DFT results

RuTiGe (space group P-6m2) | SevenNet-l3i5 (machine-learned potential) | volume: 15.1 Å^3/atom
Nb₂W₂Si₃Ge (space group Pm) | r2SCAN+SOC | volume: 15.7 Å^3/atom
Ru₃V (space group P6₃/mmc) | MS-B86bl | theoretical Eg: 0.00 eV
AgLa₃ (space group P4/mmm) | r2SCAN+D4 | volume: 31.4 Å^3/atom
Hf2TaCN2 (space group I4/mmm) | SCAN | volume: 11.3 Å^3/atom
PtTa₅ (space group C2/m) | N12 | volume: 17.2 Å^3/atom
calcium dichloride (CaCl₂) (space group Fm-3m) | B3PW91 | theoretical minimum direct energy gap: 6.694 eV [measured: CaCl2 (Pnnm): band gap = 10.5 eV (single crystal, XPS and quantum yield)]
Fe2Ta2Te5Se (space group Pm) | rVV10 | density of states N(E) averaged over approximately EF ± 0.4 eV: 0.635 states/eV per atom | spin polarization ratio near the Fermi energy: -8.57 % | GH: 20.44 GPa | VRH Young's modulus: 51.13 GPa | highest Γ-point phonon frequency of the simulation cell: 261.6 cm^-1 | largest local spin magnetic moment μ_spin: 2.149 μ_B
carbon diselenide (CSe₂) (space group Cmce), pressurized to 1.5 GPa | DFT (LDA) | theoretical minimum direct energy gap: 1.078 eV
RhCa₂ (space group Fm-3m) | DFT (LDA) | density of states N(E) averaged over approximately EF ± 0.2 eV: 0.793 states/eV per atom | average electron speed at the Fermi level: 3.831 10⁵ m/s
Cu₃La₄Ge (space group Pmm2), +1.6% biaxial strain parallel to (001) | DFT-PBEsol | lowest q = 0 optical phonon frequency ν_opt (minus sign if imaginary): 16.82 cm^-1
Ga₃PtMg (space group I4mm) | hybrid DFT (HSE06) | density of states N(E) averaged over approximately EF ± 0.2 eV: 0.254 states/eV per atom